Simulation summary

Q: What does HSE06 on r2SCAN geometries give for an In atom (with a share of the trapped electrons; neighbours O at 2.14, 2.17, 2.24 and 2.24 Å; nearest metal In at 3.09 Å; 1.69 Å from the defect) at an O vacancy (charge 0; the missing O was bonded to 4 In; nearest metals In at 1.7 Å, In at 2.0 Å, In at 2.3 Å, In at 2.7 Å and In at 3.4 Å) in am-In2O3 (remark: such values missed their lab check, which had only other elements; a learned potential made the glass)?
A: The C_Q (e²qQ/h) of ¹¹⁵In is 151 MHz and the EFG asymmetry parameter η is 0.47.

Task: estimate the r²SCAN result for an In atom (bonded to 6 O at 2.10 to 2.40 Å) in amorphous oxide of In and Zn in the atomic ratio 2:1 (defect-free quenched configuration #5) (remark: such values missed their lab check, which had only other elements; a learned potential made the glass).
Answer: C_Q (e²qQ/h) of ¹¹⁵In 116 MHz and EFG asymmetry parameter η 0.66